First-principles data

Q: What does r2SCAN meta-GGA give for Ra2BaTiO5 (I4/mcm)?
A: The density is 7.07 g/cm³, the energy above competing phases is 25 meV/atom and the cohesive energy is 5.72 eV/atom.

Q: What does r2SCAN meta-GGA give for YRuGe (P4/nmm)?
A: The density is 7.33 g/cm³, the cohesive energy is 5.53 eV/atom and the states at Fermi level is 0.62 per eV per atom.

Task: estimate the r²SCAN+rVV10 result for ReSiN3 (P-3m1, No. 164).
Answer: density 8.23 g/cm³, energy above competing phases 87 meV/atom, cohesive energy 6.03 eV/atom and states at Fermi level 0.07 per eV per atom

Task: estimate the r2SCAN meta-GGA result for LiMgH3 (R32, No. 155).
Answer: density 1.20 g/cm³, energy above competing phases 19 meV/atom and cohesive energy 2.39 eV/atom

Q: What does r2SCAN meta-GGA give for Tb2Mo4Al3C3 (C2/m)?
A: The density is 7.51 g/cm³, the energy above competing phases is -45 meV/atom and the states at Fermi level is 0.51 per eV per atom.

Task: estimate the r2SCAN meta-GGA result for SrNi3 (R-3m).
Answer: density 7.12 g/cm³, energy above competing phases 77 meV/atom and cohesive energy 3.89 eV/atom

Q: What does r2SCAN meta-GGA give for fluoborite (Mg3(BO3)F3)?
A: The density is 3.02 g/cm³, the energy above competing phases is -21 meV/atom and the cohesive energy is 5.59 eV/atom.
Experiment gives it a density of 2.98 g/cm³ (fluoborite, natural mineral).

Q: What does r2SCAN meta-GGA give for YSbO4 (I41/a)?
A: The density is 6.03 g/cm³, the energy above competing phases is 55 meV/atom and the cohesive energy is 5.55 eV/atom.

Task: estimate the r2SCAN meta-GGA result for NaBi3O4Br2 (Amm2, No. 38).
Answer: density 7.38 g/cm³, energy above competing phases -28 meV/atom and cohesive energy 3.62 eV/atom

Task: estimate the DFT-LDA result for CoNiP (Pnma, No. 62).
Answer: density 8.04 g/cm³ and states at Fermi level 0.26 per eV per atom

Task: estimate the r²SCAN+rVV10 result for Zr2WPd (Fm-3m) (no spin).
Answer: density 10.76 g/cm³, cohesive energy 6.41 eV/atom and states at Fermi level 0.433 per eV per atom

Task: estimate the r2SCAN meta-GGA result for Co2NiGa3 (Cmmm, No. 65).
Answer: density 9.05 g/cm³, energy above competing phases 19 meV/atom, cohesive energy 4.02 eV/atom and states at Fermi level 0.31 per eV per atom

Q: What does r2SCAN meta-GGA give for MgNiGa5 (P4/mmm, No. 123)?
A: The density is 6.31 g/cm³, the energy above competing phases is 68 meV/atom, the cohesive energy is 3.09 eV/atom and the states at Fermi level is 0.30 per eV per atom.

Task: estimate the r²SCAN+rVV10 result for lime (CaO).
Answer: density 3.41 g/cm³, energy above competing phases -976 meV/atom and cohesive energy 5.81 eV/atom
In experiments on it, the density is 3.3 g/cm³ (cubic, 293 K) and the cohesive energy is 253.9 kcal/mol, or 5.505 eV per atom (atomization energy per formula unit).

Q: What does r2SCAN meta-GGA give for KBa4B3N6 (R-3m)?
A: The density is 4.36 g/cm³, the energy above competing phases is 8 meV/atom and the cohesive energy is 5.14 eV/atom.

Task: estimate the r2SCAN meta-GGA result for scheelite-type HfGeO4.
Answer: density 8.44 g/cm³, energy above competing phases -18 meV/atom and cohesive energy 6.43 eV/atom

Q: What does GGA-PBE give for CsRh4Pb4 (I4/m, No. 87)?
A: The density is 9.10 g/cm³, the energy above competing phases is 206 meV/atom, the cohesive energy is 3.83 eV/atom and the states at Fermi level is 0.75 per eV per atom.

Task: estimate the r²SCAN+rVV10 result for K2Li6Pd (R-3m, No. 166).
Answer: density 1.44 g/cm³, cohesive energy 1.82 eV/atom and states at Fermi level 0.37 per eV per atom

Q: What does r2SCAN meta-GGA give for CaRhF6 (R-3, No. 148)?
A: The density is 3.66 g/cm³, the energy above competing phases is -31 meV/atom and the cohesive energy is 4.27 eV/atom.

Q: What does r2SCAN meta-GGA give for BaZrSi3O9 (P-6c2, No. 188)?
A: The density is 3.78 g/cm³, the energy above competing phases is -10 meV/atom and the cohesive energy is 6.67 eV/atom.
When BaZrSi3O9 (P-6c2) is measured, the density is 3.82 g/cm³ (bazirite, given as specific gravity).

Q: What does r2SCAN meta-GGA give for Lu2Ta15Rh3 (P4/mmm, No. 123) (no spin)?
A: The density is 15.65 g/cm³, the cohesive energy is 7.47 eV/atom and the states at Fermi level is 0.96 per eV per atom.

Q: What does r2SCAN meta-GGA give for Y5Pd2Tl (I4/mcm, No. 140)?
A: The density is 6.86 g/cm³, the energy above competing phases is 7 meV/atom, the cohesive energy is 4.48 eV/atom and the states at Fermi level is 0.98 per eV per atom.

Task: estimate the r²SCAN+rVV10 result for SrPd3H (Pm-3m).
Answer: density 9.10 g/cm³, energy above competing phases 75 meV/atom, cohesive energy 3.93 eV/atom and states at Fermi level 0.22 per eV per atom

Q: What does r²SCAN+rVV10 give for BaMg2Sb2 (Pnma, No. 62)?
A: The density is 4.55 g/cm³, the energy above competing phases is 41 meV/atom and the cohesive energy is 3.21 eV/atom.
Measurements on BaMg2Sb2 (Al2CaSi2 type, P-3m1) find a density of 4.47 g/cm³ (X-ray density).

Q: What does r2SCAN meta-GGA give for BaNiO2 (Cmcm)?
A: The density is 6.04 g/cm³, the energy above competing phases is -80 meV/atom and the cohesive energy is 5.16 eV/atom.

Task: estimate the r2SCAN meta-GGA result for NbAsS2 (R-3m, No. 166).
Answer: density 4.39 g/cm³, cohesive energy 4.70 eV/atom and states at Fermi level 0.27 per eV per atom

Q: What does r2SCAN meta-GGA give for YAl2Ge2 (P-3m1, No. 164)?
A: The density is 4.63 g/cm³, the energy above competing phases is -22 meV/atom, the cohesive energy is 4.30 eV/atom and the states at Fermi level is 0.29 per eV per atom.

Q: What does r2SCAN meta-GGA give for SrSi4O9 (P-6c2)?
A: The density is 3.43 g/cm³, the energy above competing phases is 32 meV/atom and the cohesive energy is 6.37 eV/atom.

Q: What does r2SCAN meta-GGA give for Y4Sn3 (I-43d, No. 220)?
A: The density is 5.88 g/cm³, the energy above competing phases is -2 meV/atom, the cohesive energy is 4.64 eV/atom and the states at Fermi level is 0.10 per eV per atom.

Q: What does r2SCAN meta-GGA give for Tb2W2C3 (C2/m, No. 12)?
A: The density is 11.51 g/cm³, the energy above competing phases is -26 meV/atom and the states at Fermi level is 0.22 per eV per atom.

Task: estimate the r2SCAN meta-GGA result for ScPt2Sn (Fm-3m).
Answer: density 12.98 g/cm³, energy above competing phases 97 meV/atom, cohesive energy 5.59 eV/atom and states at Fermi level 0.47 per eV per atom

Task: estimate the r2SCAN meta-GGA result for SrSn2S3 (I4/mmm).
Answer: density 4.53 g/cm³ and cohesive energy 3.93 eV/atom